{"formula": "amorphous SiO2 with 4.1×10¹⁴ OH/cm²", "case": "reaction [C2H2N3]* + Ru(EtCp)2 → EtCp* + [C2H2N3]Ru(EtCp) (Ru(EtCp)2 = bis(ethylcyclopentadienyl)ruthenium) at a full inhibitor layer of 1,2,4-triazole (bound by triazole + OH* → C2H2N3* + H2O; 3.4 per nm²), less one molecule per cell,, 1.45 nm² periodic slab model", "xc": "HSE06-D3(BJ)//r2SCAN+rVV10", "remark": "not checked against measurements; a higher saddle may lie on the way; from a constrained structure, not a true saddle; one patch of a glass that a learned potential made; the slab has a lower form", "ETS relative to the separated reactants [eV]": 2.82, "reaction barrier from the adsorbed state [eV]": 3.81}